Calculated properties

GGA-PBEsol gives V3Si5Ge [C2] a volume of 12.7 Å³/atom. HSE predicts that KLuFeCl6 [P312] has a net moment of 0.44 μB/atom. vdW-DF-cx predicts that Ru3Ge4 [R-3m] (remark: doubtful: it includes the strain energy of another functional's geometry) has an energy of formation of 0.05 eV/atom. DFT-LDA predicts that Hf2V3Co [R-3m] (at 5 GPa) has a density of states within about 0.2 eV of the Fermi level of 0.842 states/eV per atom. GGA-PBEsol predicts that Ti4NbCo5 [P4/mmm] has an energy of formation of -0.36 eV/atom. DFT-LDA gives Hf2Sn3S6Se4 [P3m1] (at 2 GPa) a theoretical band gap of 0.46 eV. HSE gives BaZrS4 [C2/c] a mean electron mass of 1.72 m_e. r²SCAN gives CoNiGe2 [P21/m] a lattice constant a of 4.793 Å, a lattice constant b of 3.216 Å, a lattice constant c of 6.593 Å, a density of 8.590 g/cm³, a mean distance to the nearest neighbour of 2.364 Å and a β of the conventional cell of 90.34 °. SCAN predicts that VMo2TaSe8 [P3m1] has a net moment of 0.14 μB/atom. r2SCAN+rVV10 gives C6H4F4Br2N2 [P-1] (remark: doubtful: it includes the strain energy of another functional's geometry) an energy of formation of -0.52 eV/atom. MACE-MPA-0 (machine-learned potential) gives Sr7In3O2 [Cmmm] (+2% uniaxial strain along [100]) a volume of 29.2 Å³/atom. HSE predicts that MoCr4Mg [F-43m] has an energy of formation of 0.93 eV/atom.